monoclinic ordered InSe0.25S0.75 [No. 6]
functional: PBEsol
electron effective mass: 0.23 m_e

orthorhombic Y3ScAl2N6 [No. 47]
functional: r2SCAN
remark: doubtful
electron effective mass: 0.30 m_e

tetragonal ordered Mg0.5Zn0.5O [No. 115], +2.4% biaxial strain in the (001) plane
functional: PBEsol
electron effective mass: 0.26 m_e

rhombohedral lithium metaniobate [No. 161], +1.2% uniaxial strain along [0001]
functional: PBE
remark: doubtful
electron effective mass: 1.15 m_e

willemite-II trisilicon tetranitride, -0.5% biaxial strain in the (111) plane
functional: PBE
remark: doubtful
electron effective mass: 0.75 m_e
observed: Si3N4 (amorphous): electron mass 0.5 m_e (film, approximate value)

orthorhombic dibismuth triselenide [No. 62]
functional: r²SCAN+rVV10
electron effective mass: 0.44 m_e
observed: Bi2Se3 (R-3m): electron mass 0.155 m_e

Sc3In2N5 [R-3m], -2% uniaxial strain along [0001]
functional: PBEsol
electron effective mass: 0.39 m_e

orthorhombic BaPbZr2O6 [No. 25], +0.8% uniaxial strain along [001]
functional: PBEsol
electron effective mass: 0.68 m_e

HfSnSeS3, sheet, +1.6% uniaxial strain in its plane, at right angles to a shortest lattice vector, other dimensions held
functional: PBE
remark: doubtful: the gap is so narrow that the bands may be inverted
electron effective mass: 0.37 m_e

beta-Y2Si2O7 [C2/m]
functional: r2SCAN
electron effective mass: 0.55 m_e

calcium hydride chloride, 2D sheet
functional: PBE
electron effective mass: 0.69 m_e

tetragonal Ba2ZrTiO6 [No. 139], on the lattice of Ba2ZrPbO6
functional: PBEsol
electron effective mass: 0.67 m_e

W4SSe7 [P3m1]
functional: LDA
electron effective mass: 0.49 m_e

trigonal Cu2ScAlO4 [No. 164]
functional: PBEsol
electron effective mass: 0.60 m_e

tetragonal CdZn5O6 [No. 115]
functional: PBE
electron effective mass: 0.08 m_e

orthorhombic ordered Ge0.2Si0.8C [No. 44], on the lattice of SnSi4C5
functional: GFN1-xTB (tight binding)
electron effective mass: 0.41 m_e

BaTiO3 [Amm2], +2.4% biaxial strain in the (001) plane
functional: PBE
remark: doubtful: the result may have an error that comes from the set-up or the analysis
electron effective mass: 1.20 m_e
observed: unstrained BaTiO3 (phase not stated): electron mass 10 m_e (smallest effective mass, slightly oxygen-deficient)

trigonal GaAlBN3 [No. 156]
functional: LAK
electron effective mass: 0.42 m_e

orthorhombic SnWO5 [No. 31], -1% biaxial strain in the (001) plane
functional: PBE
electron effective mass: 0.62 m_e

trigonal LiPO2 [No. 156]
functional: r²SCAN+D3(BJ)
electron effective mass: 1.27 m_e

trigonal CaCd2P2 [No. 164], at 6 GPa
functional: PBE+D3
remark: doubtful
electron effective mass: 0.18 m_e

orthorhombic Ge2N2O [No. 36], +1% biaxial strain in the (100) plane
functional: PBE
electron effective mass: 0.31 m_e

trigonal ordered Sc0.5Al0.5N [No. 156]
functional: PBE
remark: doubtful
electron effective mass: 0.81 m_e

rhombohedral Ta2Mo2O11 [No. 166]
functional: PBE+D3(BJ)
electron effective mass: 0.71 m_e

NiAs-type magnesium telluride [No. 194]
functional: revPBE
electron effective mass: 0.29 m_e

cubic cadmium pyrovanadate [No. 227], on the lattice of Cd2Ta2O7
functional: PBEsol
electron effective mass: 0.77 m_e

ScInN2 [P4/mmm]
functional: PW91
electron effective mass: 0.09 m_e

monoclinic InGa2AlO6 [No. 8], -1% uniaxial strain along [001]
functional: PBE
electron effective mass: 0.25 m_e

hafnium(II) bromide, 2D sheet
functional: PBEsol
electron effective mass: 0.33 m_e

rhombohedral Li2BiNbO6 [No. 148]
functional: PBE+U
electron effective mass: 0.97 m_e

trigonal In8Te4Se3S [No. 156]
functional: r²SCAN+D3(BJ)
electron effective mass: 0.11 m_e

MgZnF4 [P-421m]
functional: PBE
electron effective mass: 0.51 m_e